DFT results

## YTiAu6 [No. 1], P1 atomic arrangement with 67% mixed pairs
WC results
density of states within about 0.4 eV of the Fermi level: 0.526 states/eV per atom

## XeCl2 [I4/mmm]
HSE06+D3 results
density: 2.195 g/cm³
mean distance to the nearest neighbour: 2.525 Å
lattice constant a: 5.755 Å
lattice constant c: 9.236 Å

## C8H6N2S6 [No. 14]
optB88-vdW results
hole mass (harmonic mean over directions): 1.067 m_e

## SbInO3 [No. 62], [010]–[001] shear strain: +2.4%
GW (G0W0 from r²SCAN) results
calculated smallest direct gap: 3.055 eV